{"compound": "Hf3ZrO8", "space_group": "#115", "method": "SevenNet-l3i5 (machine-learned potential)", "formation energy from the elements [eV/atom]": -3.45}
{"compound": "LaGdNi4Ga2", "space_group": "#187", "system": "under 8 GPa", "method": "PBEsol", "ΔV/V [%]": -7.414}
{"compound": "Sr3CdO4", "space_group": "#221", "method": "MACE-MPA-0 (machine-learned potential)", "formation energy from the elements [eV/atom]": -2.42}
{"compound": "Ba2TiO3H", "space_group": "#71", "method": "SevenNet-l3i5 (machine-learned potential)", "bulk elastic modulus [GPa]": 84}